Computed values

compound & system & method & Ga-N Wiberg bond order (bond to the leaving group) & intrinsic atomic orbital charge on the central Ga [e] & intrinsic atomic orbital charge on the leaving N [e] \\
\hline
the transition state in the aqueous cleavage of the Ga-N bond of GaCl2(H2O)-NHGa(OH)2(H2O) (a cluster model of GaN) by acid hydrolysis with H3O⁺ & 3 further explicit waters, etchant at 1 mol/L, hydrolysis; at this point: Ga-N breaks & ωB97M-V/SMD//B3LYP-D4 & 0.06 & 1.05 & -0.99 \\